Within r2SCAN+rVV10, the reaction N-SiH2I* + NH2 → N-SiH2(NH2)* + I (ligand's substitution by a radical; following N-H* + SiH2I2 → N-SiH2I* + HI; the grafted Si is bonded to one NH of the surface) on β-Si₃N₄(0001) surface with 6.0 NH₂/nm² and 6.0 NH/nm² (cell area 1.50 nm²) is found to have a highest occupied level of the slab relative to the vacuum level before the reaction of -4.80 eV, a slab LUMO energy relative to vacuum before the reaction step of -0.94 eV, an ε_HOMO of the product slab relative to the vacuum level after removal of any volatile product of -4.29 eV and a slab LUMO energy relative to vacuum after the reaction step (any gaseous product removed) of -0.53 eV.
Within r2SCAN+rVV10, the etch step (*Si)2(*SiCl)SiCl + HF(g) → (*Si)2(*SiCl)SiF + HCl(g) (HF replacing Cl) on (100) silicon with a 2×1 dimer reconstruction and every dimer atom singly Cl-terminated (cell area 1.18 nm²) (remark: its k-points omit Γ, so the gap may be too wide) is found to have a highest occupied level of the slab relative to the vacuum level before reaction of -6.21 eV, a lowest unoccupied level of the slab relative to the vacuum level before reaction of -4.71 eV and a position of the slab's highest occupied electronic level after the step and loss of any gaseous product (vacuum level set to zero) of -6.27 eV.
Within r2SCAN+rVV10, the reaction GeCl2(g) + H* → GeHCl2* (insertion in a surface bond) at a surface Ge atom next to Ge on H-covered Si(001)-2×1 (2.36 nm² cell) (remark: its k-points omit Γ, so the gap may be too wide) is found to have a highest occupied level of the slab relative to the vacuum level before the reaction of -5.38 eV and a slab LUMO energy relative to vacuum before the reaction step of -3.39 eV.
hydroxylated α-cristobalite SiO₂(101) with 4.9 single silanols per nm², after adsorption of 1.2 HCl per nm² (1.63 nm² supercell) was studied in r2SCAN+rVV10, where its slab VBM vs. vacuum equals -7.35 eV and its E_CBM − E_vac of the slab equals -1.76 eV.
Within r2SCAN+rVV10, a full inhibitor layer of methoxytrimethylsilane (bound by SiMe3(OMe) + H* → SiC3H9* + CH4O) on amorphous HfO₂ film surface with an areal OH density of 6.7/nm² (supercell area 1.19 nm², surface density 2.5 molecules per nm²) (remark: one patch of a glass that a learned potential made) is found to have a HOMO level of the slab relative to vacuum of -5.55 eV and a conduction-band edge of the slab with respect to the vacuum level of -1.17 eV.